First-principles data

1. Ga3Al3P2As4 (Pmm2), Sn substituting for Ga (next to 3 As and 1 P), 1 in 6: PBEsol ΔE_sub 1.4 eV
2. PdCoO2 delafossite, Au dopant on a Co site (AuCo), site fraction 1/7: HSE06 (remark: doubtful: it includes the strain energy of another functional's geometry) ΔE_sub 7.6 eV
3. NbW3S5Te3 (P3m1), P substituting for S (site 3 of 5), 1 in 15: PET-OMat-S (machine-learned potential) (remark: doubtful: it includes the strain energy of another functional's geometry) ΔE_sub 1.1 eV
4. TaSnPtS6 (P1, no. 1), vanadium dopant on a Ta site, site fraction 1/4: r²SCAN+rVV10 (remark: doubtful: the cells may differ in a second way, such as a distortion that only some of them made, so their differences needn't come from the stated change) ΔE_sub -0.9 eV
5. Hf3Ge2 (P4/mbm, no. 127), W dopant on a Ge site (WGe), site fraction 1/12: optPBE-vdW (remark: doubtful: it includes the strain energy of another functional's geometry) ΔE_sub 2.8 eV
6. Cs5KBi2 (P-6m2, no. 187), Ba dopant on a K site (BaK), site fraction 1/4: MACE-MPA-0 (machine-learned potential) ΔE_sub -0.4 eV
7. Hf5Ti2C7 (P-1), Ta substituting for Hf (site 3 of 3), 1 in 10: MS-PBEl (remark: doubtful: it includes the strain energy of another functional's geometry) ΔE_sub 0.4 eV
8. HfWSi (Pnma), Cr substituting for W, 1 in 8: HSE06 ΔE_sub 1.1 eV
9. Sr2CuO2Br (R-3m, no. 166), Te dopant on a Br site (TeBr), site fraction 1/4: PBEsol ΔE_sub 3.0 eV
10. CsNaSe (P4/nmm, no. 129), Cd dopant on a Na site (CdNa), site fraction 1/8: rev-vdW-DF2 (remark: doubtful: it includes the strain energy of another functional's geometry) ΔE_sub 1.7 eV
11. Na2WO4 (I41/amd, no. 141), Ta dopant on a W site (TaW), site fraction 1/4: LAK (remark: doubtful: it includes the strain energy of another functional's geometry) ΔE_sub 1.0 eV
12. HfSHBr, Nb dopant on a Hf site (NbHf) in a sheet, site fraction 1/9: LDA (remark: doubtful: it includes the strain energy of another functional's geometry) ΔE_sub 2.8 eV
13. Sr2CuO2Cl2 (I4/mmm, no. 139), I dopant on a Cl site (ICl), site fraction 1/10: r2SCAN ΔE_sub 1.6 eV
14. Hf5Te4 (I4/m, no. 87), Sc dopant on a Hf site (ScHf) (13-fold site), site fraction 1/15: HSE06 ΔE_sub -0.6 eV
15. Pd5HgP (P4/mmm, no. 123), Zn dopant on a Hg site (ZnHg), site fraction 1/4: vdW-DF3-opt1 ΔE_sub -0.6 eV
16. cubic pyrochlore Ca2Ta2O7, Bi dopant on a Ta site (BiTa), site fraction 1/8: HSE06 (remark: doubtful: it includes the strain energy of another functional's geometry) ΔE_sub 8.3 eV
17. USbBi (P4/nmm, no. 129), As dopant on a Bi site (AsBi), site fraction 1/8: PBEsol ΔE_sub -0.5 eV
18. Hf2Ni2Si3 (P21/m, no. 11), As dopant on a Si site (AsSi) (3-fold site), site fraction 1/12: BEEF-vdW (remark: doubtful: it includes the strain energy of another functional's geometry) ΔE_sub 1.0 eV
19. Heusler NbRu2Al, Pt dopant on an Al site (PtAl), site fraction 1/8: r2SCAN ΔE_sub 2.8 eV
20. Ti6PdAu (Pm-3, no. 200), Pt dopant on a Pd site (PtPd), site fraction 1/4: r²SCAN+SOC ΔE_sub -1.4 eV
21. Cd2GeSiP4 (I-4, no. 82), Se dopant on a P site (SeP), site fraction 1/20: r²SCAN+D3(BJ) (remark: doubtful: it includes the strain energy of another functional's geometry) ΔE_sub 0.6 eV
22. ZrPdAl5 (P4/mmm), Zn substituting for Al (11-fold site), 1 in 20: AM05 (remark: doubtful: it includes the strain energy of another functional's geometry) ΔE_sub 0.0 eV
23. L12 TaCo3, Cr dopant on a Ta site (CrTa), site fraction 1/8: r2SCAN ΔE_sub 1.8 eV
24. BaMg6Sn2 (P4/mmm, no. 123), Al dopant on a Mg site (AlMg) (14-fold site), site fraction 1/24: r²SCAN+SOC (remark: doubtful) ΔE_sub 0.3 eV